formula  system  theory  remark  vertical level above valence band of 4H-SiC (charge 0 to -1) [eV]  relaxation energy after the vertical transition (charge 0 to -1) [eV]  vertical level above valence band of 4H-SiC (charge -1 to 0) [eV]  relaxation energy after the vertical transition (charge -1 to 0) [eV]  mass-weighted displacement ΔQ between the charge states (0/-1) [amu^½ Å]
a C vacancy near the interface of SiO2 on 4H-SiC(1-100)  2.1 Å into the 4H-SiC from interface 2, at a site bonded to 4 Si  HSE06 hybrid DFT  one site in one model; this method missed its lab check  3.25  0.62  2.03  0.60  2.9